* MoNi9Ga2 (P4/mmm): DFT (r2SCAN) volume 11 Å³ per atom
* Pd3 Rh3 V2 (Pmmm): DFT (r2SCAN) volume 14 Å³ per atom